Computed values

According to EAM (force field), Al4Cu in R-3m has a Hill shear modulus of 41.20 GPa, an E_VRH of 109.8 GPa, an elastic stiffness coefficient c11 of 164.3 GPa, an elastic stiffness coefficient c12 of 82.06 GPa, an elastic stiffness coefficient c13 of 70.75 GPa and an elastic stiffness coefficient c33 of 211.9 GPa.
According to PET-MAD-S 1.6 (machine-learned potential), InHg2AgSeS3 in Cm has a Hill shear modulus of 12.62 GPa, an E_VRH of 34.74 GPa, a Γ-point frequency of the computational cell's topmost phonon branch of 299.2 1/cm, a mixing energy relative to AgHg2InS4 and AgHg2InSe4 in the I-42m structure of -0.083 meV/atom, a Poisson's ratio (Voigt–Reuss–Hill average) of 0.377 and an isotropic aggregate V_P of 3.168 km s⁻¹.
At the DFT (r2SCAN) level, PtAu5Ag4 in P4/mmm shows a density of states within about 0.2 eV of the Fermi energy of 0.280 states/eV per atom.
At the vdW-DF-cx level, a neutral H interstitial in PdTe in R-3m (28-atom cell, Te-rich) (remark: doubtful: it includes the strain energy of another functional's geometry) shows a formation energy E_f of 0.9 eV.